Ti$_4$PtCu (space group P4/mmm) by EAM (force field) (remark: without LO-TO splitting) -> highest optical phonon frequency at Γ 268 cm^-1
Zn3SeTe2 (space group P3m1) by GGA-PBEsol -> electron effective mass m* 0.09 m0
CsPdBr3 (space group C2/m), +3% biaxial strain in the (100) plane by GGA-PBEsol -> elastic strain energy 2.071 meV atom⁻¹, mean in-plane normal stress in the tension-positive convention 0.287 GPa
Hf$_2$Zr$_4$TiVN$_4$ (space group Imm2) by MACE-MPA-0 (machine-learned potential) -> largest normal-mode wavenumber at the simulation cell's Brillouin-zone center 489.0 cm^-1